Q: What does PBEsol give for Al2C2La3Ti3 (Fmmm, orthorhombic)?
A: The density of states within about 0.4 eV of the Fermi energy is 0.905 states/eV per atom, the G_Hill is 49.25 GPa, the Young's modulus (Voigt–Reuss–Hill average) is 125.0 GPa, the largest normal-mode wavenumber at the simulation cell's Brillouin-zone center is 515.9 cm⁻¹, the Poisson's ratio (Hill) is 0.269 and the longitudinal sound velocity vl (polycrystalline) is 5.451 km/s.

Task: estimate the PBEsol result for B4FeMnRe2 (Pm, monoclinic).
Answer: density of states within about 0.4 eV of the Fermi energy 0.648 states/eV per atom, near-EF spin polarization -24.00 %, G_Hill 146.7 GPa, Young's modulus (Voigt–Reuss–Hill average) 383.1 GPa, largest normal-mode wavenumber at the simulation cell's Brillouin-zone center 793.4 cm⁻¹ and highest spin moment of any atom 1.569 Bohr magnetons

Task: estimate the optB86b-vdW result for Ba2Zn3 (C2/m).
Answer: density of states within about 0.4 eV of the Fermi energy 0.695 states/eV per atom

Q: What does LDA give for C2CuP3 (Cmcm, orthorhombic)?
A: The density of states within about 0.4 eV of the Fermi energy is 0.314 states/eV per atom.